First-principles data

GGA-PBEsol gives cubic PbTiO3 [Pm-3m] (started as Pmmm) a minimum optical phonon frequency ω_min at the Γ point (imaginary modes negative) of -149.7 cm-1 and a mean clamped-ion dielectric constant of 8.644. Experimentally, PbTiO3 (P4mm) has an electronic permittivity of 6.25.

GGA-PBEsol predicts that Cs6OBr4 [R-3c, no. 167] (under biaxial strain of -1.5% in the (10-10) plane) has an electron effective mass m* of 0.35 m₀.

GGA-PBE gives AlLiK4F8 [C2/m, no. 12] an atomic volume of 15.4 A^3/atom.

rVV10 predicts that BiTeI [P6_3mc, no. 186] has an atomic volume of 39.2 A^3/atom.

GGA-PBEsol predicts that GaNi6Si2 [P-62m, no. 189] has an enthalpy of formation of -0.51 eV/atom.

PET-OMat-S+D3(BJ) (machine-learned potential) gives AsSI [Pnma] (+2% biaxial strain in the (001) plane) an energy relative to the unstrained structure of 2.670 meV per atom and a mean in-plane normal stress in the tension-positive convention of 0.793 GPa.

PBE+U predicts that SrB2VO6 [R-3, no. 148] has an enthalpy of formation of -2.92 eV/atom.

GGA-PBE predicts that Al4GaYN6 [P3m1, no. 156] has an enthalpy of formation of -1.14 eV/atom.